DFT results

* one He atom on free-standing monolayer 1H-MoTe2 with one Te vacancy in the upper face: rev-vdW-DF2 on r2SCAN+rVV10 geometries (remark: r2SCAN+rVV10 missed its lab check on the few such cases measured; partly strain, at r2SCAN+rVV10's lattice constant) ΔETS for permeation (vs. free gas) 3.90 eV, diffusion barrier through the layer from the upper-side physisorption well 3.93 eV
* one CH4 molecule on a suspended h-BN monolayer with an H-passivated 13-atom hole (three rings sharing one B), one H on each of its 9 rim atoms: HSE06-D3(BJ) on r2SCAN+rVV10 geometries (remark: r2SCAN+rVV10 missed its lab check on the few such cases measured; partly strain, at r2SCAN+rVV10's lattice constant; only a gas that has settled in a well meets a barrier) ΔETS for permeation (vs. free gas) -0.158 eV
* one H2 molecule on free-standing graphene with a 10-atom vacancy cluster (two fused rings) edged by 8 C-H groups (one H per rim carbon): r2SCAN+rVV10 (remark: r2SCAN+rVV10 missed its lab check on the few such cases measured) ΔETS for permeation (vs. free gas) 0.064 eV, physisorption energy (negative if bound) -0.053 eV, diffusion barrier through the sheet, starting from the physisorption site 0.117 eV